First-principles data

| compound | space group | method | refractive index | birefringence |
|---|---|---|---|---|
| double perovskite Ba2ScNbO6 | - | r²SCAN, of the electrons alone, at long wavelengths | 2.181 | 0.000 |
| Hg1 Na1 Se1 | C2/m | r²SCAN, of the electrons alone | 2.405 | 0.740 |